Simulation summary

| crystal | symmetry | system | functional | remark | result |
|---|---|---|---|---|---|
| gaseous RuMe3 | - | name: trimethylruthenium | binary-encounter-Bethe (BEB) theory on Hartree-Fock orbitals with an ωB97M-V threshold | not checked against measurements; Hartree-Fock's electronic state may differ from DFT's | total ionisation cross section σ_ion for 8 eV electrons 0.0583 Å²; total ionisation cross section σ_ion for 10 eV electrons 0.327 Å²; total ionisation cross section σ_ion for 12 eV electrons 0.945 Å²; total ionisation cross section σ_ion for 15 eV electrons 2.52 Å²; total ionisation cross section σ_ion for 20 eV electrons 6.06 Å²; total ionisation cross section σ_ion for 30 eV electrons 10.7 Å² |
| pair of neutral Cs and Au atoms in vacuum | - | most stable electronic state found within the spin-unrestricted approach | scalar-relativistic r2SCAN | - | 2M_S at R = 0.4 Å 4; 2M_S at R = 0.45 Å 4; 2M_S at R = 0.5 Å 2; 2M_S at R = 0.6 Å 4; 2M_S at R = 0.7 Å 4; 2M_S at R = 0.8 Å 4 |
| monoclinic HfO₂ | #14 | boron interstitial defect, spin state with total moment 1 μB for defect charge +2 and 0 μB for defect charge +1, metastable form of the defect at charge +1 | hybrid DFT (HSE06) | one charge is never the lowest (negative U); the host also self-traps holes; such values missed their lab check | FWHM at 0 K of the luminescence from hole capture by a centre of charge +1 0.60 eV |
| gaseous CoH2 | - | name: cobalt dihydride | r2SCAN-D4//ωB97X-D3(BJ) | not checked against measurements | AIE (cation rearranges) 7.53 eV; VEA 1.64 eV; adiabatic electron affinity 1.66 eV; VDE of the anion 1.66 eV |
| clean wurtzite ZnO(101̄0) surface | - | reaction Zn(OiPr)* + iPrOH(g) → Zn(OiPr)2* + H* (on O) at a top Zn atom (originally bonded to 3 O), cell area 1.34 nm² | RPBE//r2SCAN+rVV10 | not checked against measurements | reaction energy ΔE for taking up the ligand -0.13 eV |
| iridium interstitial in amorphous Si₃N₄ | - | mean over the most stable site of each cell | DD-PBE0 on r2SCAN geometries | not checked against measurements; a learned potential made the glass; the guest binds to a flaw of the glass in some cells | (2+/1+) defect level above the top of the valence band 1.05 eV; (1+/1-) defect level above the top of the valence band 2.12 eV |
| wurtzite AlN | P63mc | interstitial Pt | DFT (r2SCAN) | the spin is unsure; a lower state may be missing | on-site magnetic moment of Pt in the +1 charge state, integrated over the PAW sphere 0.47 μ_B |
| Ti-doped polar orthorhombic HfO₂ (Pca2₁) with Ti on 12.5% of cation sites | - | unstressed, one Hf₂₈Ti₄O₆₄ special quasi-random structure, single-domain, long axis labelled 1, positive 3 along the polarization relative to the fluorite parent phase | r2SCAN+rVV10 | - | elastic stiffness coefficient C33, clamped-ion contribution 456 GPa |
| gaseous GaCl2(OSiH3)⁻ | - | doublet, anion of: dichloro(siloxo)gallium | ωB97X-D3(BJ) | - | zero-point vibrational energy 0.856 eV; min. harmonic vib. freq. 30 cm^-1; highest vibrational frequency in the harmonic approximation 2200 cm^-1 |
| cyclo[BBB]* on Ru(101̄5) | - | - | RPBE//rev-vdW-DF2 | the same calculation in rev-vdW-DF2 missed its lab check | ΔE_form (ref. BH₃(g) and H₂(g)) -3.53 eV |
| low-density a-InGaZnO₄ model with ρ = 5.53 g·cm⁻³ | - | O atom (neighbours Ga at 1.83 Å (which has 4 O), Zn at 1.93 Å (4 O), Zn at 1.94 Å (4 O); 2.43 Å from the defect) at interstitial H (charge -1; as H on metal; nearest metals Ga at 1.6 Å, In at 2.5 Å, In at 2.5 Å, Zn at 2.6 Å and Ga at 2.6 Å) | LAK ΔSCF on r2SCAN geometries | not checked against measurements; a learned potential made the glass; usually not the lowest form at this charge; without the cell's charged background, about 0.2 eV higher per unit of positive charge | ΔEB(O 1s) with respect to the pristine-film O average -0.64 eV |
| bare NiSi(010), in the setting Pnma, whose b is the shortest axis | - | Cl atom (in Cl2Ge; bonded to Ge, and to Si of the surface) of reacted GeCl4 (split into Cl3Ge (on Ni and Si) and Cl (on Si)), coverage 0.89 per nm² | RPBE ΔSCF on r2SCAN+rVV10 geometries | its lab check passed, but had no case like this; the thin slab distorts; the surface is metastable, as it has a lower form; other products may be lower | Fermi-referenced Cl 2p3/2 XPS binding energy calibrated to a single measured peak 199.11 eV |
| amorphous In-Ga oxide (In:Ga = 1:1) | - | In atom (with a share of the trapped electrons; neighbours O at 2.24, 2.30, 2.51 and 2.54 Å; nearest metal Ga at 3.23 Å; 3.88 Å from the defect) at interstitial H (charge -1; as a hydroxyl; nearest metals Ga at 2.4 Å, In at 2.6 Å, In at 2.7 Å, Ga at 2.8 Å and Ga at 2.9 Å) | LAK ΔSCF on r2SCAN geometries | not checked against measurements; a learned potential made the glass; the structure isn't a minimum in HSE06; metals trap two of the electrons, and in HSE06 such forms are almost never as stable as charge +1; includes a lasting rearrangement of the glass; without the cell's charged background, about 0.2 eV higher per unit of positive charge | ΔEB(In 3d) with respect to the pristine-film In average -0.17 eV |
| monocation [Sc(SO₄)(H₂O)₅]⁺ in water solution | - | pentagonal bipyramidal, singlet, ligand bound by 2 sulfuryl O; ligand, in any protonation state: sulfate | ωB97M-V/SMD//B3LYP-D4 with no outer waters | - | Sc charge in Knizia's intrinsic atomic orbital scheme 1.43 e; IAO charge on the SO₄ ligand -1.42 e; IAO group charge averaged over the water ligands 0.20 e; intrinsic atomic orbital (IAO) charge of the most positive hydrogen 0.447 e |
| gaseous InCl2 | - | name: indium dichloride | ωB97M-V without VV10//ωB97X-D3(BJ) | - | electric dipole moment 2.61 D |
| tetragonal (P42/nmc) Hf₀.₅Zr₀.₅O₂ co-doped with 6.25 at.% Gd and 6.25 at.% Ta (cation basis) | - | no applied stress, one SQS realization with cell contents Hf₁₄Zr₁₄Gd₂Ta₂O₆₄ | DFT (PBEsol) | not checked against measurements; 4f levels left out | calculated Eg (counting any defect levels) 3.8 eV |